First-principles data

rev-vdW-DF2 on r2SCAN+rVV10 geometries predicts that one Zr atom on free-standing monolayer 1H-MoTe2 with O in place of one Te of the upper face (remark: not checked against measurements; a trap on the path costs more to leave; from below, a trap on the path costs more to leave; assumes that the spin changes freely) has a barrier to pass through the sheet from where it lands (from above) of 2.13 eV and a barrier to pass through the sheet from where it lands (from below) of 0.08 eV.
RPBE on r2SCAN+rVV10 geometries predicts that lone Pb atom on a substrate-free pristine 1T-PtS2 single layer (remark: not checked against measurements) has a barrier to pass through the sheet from where it lands of 3.53 eV.
rev-vdW-DF2 on r2SCAN+rVV10 geometries predicts that one Se atom on free-standing graphene with a four-atom hole (one C and its three neighbours) (remark: r2SCAN+rVV10 missed the one such barrier measured; bonds of the sheet break open; a lower site may be missing; only between two bound sites, not for getting free; partly strain, at r2SCAN+rVV10's lattice constant) has a barrier to pass through the sheet from where it lands of 0.51 eV.